Calculated properties

Within r2SCAN+rVV10, an Al atom (in C2H6Al; bonded to 2 C, and to 2 O of the surface) of the adsorbed product of the step O-H* + AlMe3 → O-AlMe2* + CH4 on α-quartz SiO2(0001) with 9.7 geminal silanols per nm² (coverage 0.70 per nm²) (remark: the product may have lower forms) is found to have a shortest Al–C bond length of 1.95 Å, a maximum Al–C bond length of 1.96 Å, a shortest Al–O_surf bond distance of 1.77 Å, a maximum bond length r_max(Al–O_surf) of 1.93 Å and a vertical offset Δz from the highest non-H atom of the pre-adsorption surface of 1.0 Å.
Within r2SCAN, an O atom (bonded to 2 In and 1 Zn; 3.33 Å from the defect) at interstitial H (charge -1; as a hydroxyl; nearest metals Zn at 2.5 Å, Zn at 2.6 Å, Zn at 2.7 Å, Zn at 2.8 Å and Zn at 2.9 Å) in amorphous In-Zn-O with In:Zn = 1:2 (remark: not checked against measurements; a learned potential made the glass; it may ionize in a larger cell; metals trap two of the electrons, and in HSE06 such forms are almost never as stable as charge +1; includes a lasting rearrangement of the glass; without the cell's charged background, about 0.2 eV higher per unit of positive charge; with the core hole its sign may differ) is found to have an initial-state chemical shift of the O 1s binding energy from its mean in the defect-free film of -0.41 eV and an initial-state O 1s core-level binding energy shift relative to the same atom in the defect-free structure of -0.25 eV.